Simulation summary

crystal	space group	functional	remark	E$_{f}$ [eV/atom]
Pb$_{3}$HfTi$_{2}$Se$_{9}$	No. 65	DFT (PBE)	doubtful: it includes the strain energy of another functional's geometry	-0.67
K$_{2}$Ca$_{2}$AsBi	No. 99	MACE-MPA-0 (machine-learned potential)	-	-0.77
Mg$_{6}$S$_{3}$SeTe$_{2}$	No. 156	DFT-LDA	doubtful: it includes the strain energy of another functional's geometry	-1.14
MoSiC$_{2}$	No. 115	DFT-LDA	-	0.41